Computed values

Within DFT-PBEsol, FeCo4Ni8 (space group C2/m) (at 6 GPa) is found to have a longest Fe–neighbour distance in the first coordination sphere of 2.441 angstrom and a ΔV/V_0 of -2.378 %.